r²SCAN+rVV10 run on bare C54-TiSi2(001), surface Ti atom (bonded to 8 Si, and to C of the adsorbate; level with the adsorbate-free surface's top heavy atom) beside reacted SiMe3F (split into C3H9Si (on Si and Ti) and F (on Ti)), coverage 0.64 per nm² (remark: the thin slab distorts; the surface is metastable, as it has a lower form; other products may be lower) finished: minimum Ti–Si bond length = 2.56 Å, maximum Ti–Si bond length = 2.97 Å, d(Ti–C_ads) = 2.70 Å